rev-vdW-DF2 run on clean (2 × 1) Si(001) surface, band of the rock of GeH3 bonded to Ge (2 modes per cell) at the reacting site after the step GeH4(g) → GeH3* + H* (at neighbouring atoms of two dimers in one row (bare Ge and bare Ge)), 2.4 nm² cell (remark: the product may have lower forms) finished: harmonic vibrational frequency (intensity-weighted average) = 441 cm^-1
r²SCAN+rVV10 run on α-cristobalite SiO2(101) with 4.9 single silanols per nm², band of the symmetric N-C stretch of CH3 bonded to N (mixed with the rock of CH3 bonded to N; one mode per cell) at the reacting site after the step O-Hf(C5H5)(NMe2)2* → O-HfH(C5H5)(NMe2)* + MeN=CH2 (earlier: HfCp(NMe2)3 binds at O-H and loses NMe2 as HNMe2), 1.6 nm² cell (remark: such values missed their lab check in r2SCAN+rVV10; the product may have lower forms) finished: ν̃_harm = 958 cm^-1, harmonic frequency of the deuterated isotopologue (D replacing H) = 842 cm^-1